First-principles data

At the PBEsol ΔSCF on r2SCAN+rVV10 geometries level, a Si atom (in C8H21N2Si; bonded to H and 2 N, and to O of the surface) of reacted SiH2(NHtBu)2 (split into C8H21N2Si (on O) and H (on Mo)) on p(2×1)-O/Mo(110) (0.5 ML, threefold hollow) (surface coverage 0.55 nm⁻²) (remark: its lab check passed, but had no case like this; other products may be lower) shows an E_B(Si 2p3/2) (E_F = 0, calibrated to one experimental line) of 101.64 eV.
According to r2SCAN meta-GGA, a Zn atom (bonded to 4 O; 3.24 Å from the defect) (the lower in shift of 2 such) at an O vacancy with one H 2.2 Å away (charge -1; as H on metal; the missing O was bonded to 1 In and 3 Zn; the metals nearest to the vacant site are Zn at 1.6 Å, In at 1.9 Å, Zn at 2.1 Å, Zn at 2.2 Å and Zn at 3.2 Å) in amorphous In-Zn oxide (In:Zn = 1:3) (remark: not checked against measurements; a learned potential made the glass; the structure isn't a minimum in HSE06; it may ionize in a larger cell; metals trap two of the electrons, and in HSE06 such forms are almost never as stable as charge +1; without the cell's charged background, about 0.2 eV higher per unit of positive charge; with the core hole its sign may differ) has a Zn 1s binding energy shift in the initial-state approximation, relative to the Zn mean in the pristine film of -0.43 eV and an initial-state ΔBE(Zn 1s) vs. the same atom without the defect of 0.09 eV.